Computed values

| Formula | Symmetry | Case | lab value | Theory | Result |
|---|---|---|---|---|---|
| RaHf4S8 | R3m | - | - | r2SCAN | spin polarisation of the current, negative for the minority spin 0.0 %; highest plasma frequency of any direction 3.53 eV; resistivity times mean free path 31.0 10⁻¹⁶ Ω m²; resistivity times mean free path, along the best axis 20.7 10⁻¹⁶ Ω m²; root-mean-square Fermi velocity 5.05 10⁵ m/s |
| CaNiZnSi2 | I-4m2 | - | - | PBEsol | resistivity at 300 K of a square wire 8 nm wide 24.1 μΩ cm |
| high-temperature monoclinic bismuth phosphate | - | - | - | r2SCAN | shear modulus 37 GPa; Young's modulus 92 GPa |
| orthorhombic BaSn4Te5 | Immm, orthorhombic | temperature: 300 | - | PET-OMAD, anharmonic (SCPH) (on a structure that the potential relaxed and DFT didn't) | lowest static frequency in the superlattice at 300 K by SCPH in a learned potential 6 cm⁻¹; static frequency of the softest mode that doubles the cell at 300 K by SCPH in a learned potential 9 cm⁻¹; static frequency of the lowest optical mode at Γ, if it's polar, at 300 K by SCPH in a learned potential 13 cm⁻¹; anharmonicity σ at 300 K by SCPH in a learned potential 0.37; vibrational free energy at 300 K by SCPH in a learned potential -83.9 meV per atom |
| tetragonal lanthanum gallate | P4/mbm, tetragonal | - | LaGaO3 (orthorhombic perovskite, Pnma): band gap = 4.4 eV | r2SCAN | calculated band gap 3.86 eV |
| tetragonal gold(I) iodide | I41/amd, tetragonal | - | - | HSE06 | calculated band gap 2.29 eV |
| monoclinic iodyl fluoride | Cc, monoclinic | - | - | r2SCAN, of the electrons alone, at long wavelengths | refractive index 1.821; birefringence 0.237 |
| monoclinic Na2(BF4)F | P21/c, monoclinic | no spin | - | r2SCAN+rVV10 | volume 11.6 Å³ per atom |
| tetragonal CaGd2Al2O7 | I4/mmm, tetragonal | - | - | r2SCAN | largest atomic moment 6.86 μB; magnetisation 0.00 T; lead of parallel spins over the best other order -3 meV per magnetic atom |
| SeBr2Cl2 | I-42m | - | - | r2SCAN+rVV10 with independent particles and HSE06's gap | electronic permittivity by independent particles 5.51; Abbe number 8.2; spread of the onset of absorption between polarisations 0.00 eV; absorption coefficient at 589 nm 0.00 per μm |
| monoclinic indium monosulfide | C2/m, monoclinic | - | - | optB86b-vdW | magnetic moment 0.00 μB per atom |
| tetragonal PaCoRuSi2 | I-4m2, tetragonal | - | - | PBEsol | resistivity at 300 K of a square wire 8 nm wide 32.6 μΩ cm |